Computed values

- cubic Ra₂CaMoO₆ in Fm3̄m: PBEsol magnetization M 0.00 Bohr magnetons per atom